Computed values

1. Al substituting for Si at the (211) twin boundary in C11b WSi2, substituting on the most open Si site, one solute atom per 0.85 nm²: r²SCAN (remark: not checked against measurements) segregation energy E_seg (zero: solute substituting in bulk WSi2, negative: bound) -0.64 eV
2. S substituting for Si at the tetragonal WSi2(110)/Ti-terminated TiN(111) coincidence interface, one solute atom per 0.71 nm², matched at 4:9 surface cells, rotated by 0.2°, TiN strained by 1.2% and 0.4%: RPBE (remark: not checked against measurements; an idealized interface, with no sites tried inside the TiN) energy change on moving the solute from a substitutional site in bulk WSi2 to the most stable segregation site -1.46 eV